## ThSe2Cl2 (C2/m), +3% biaxial strain in the (001) plane
rVV10 results
computed lowest direct band-gap energy E_dir: 0.731 eV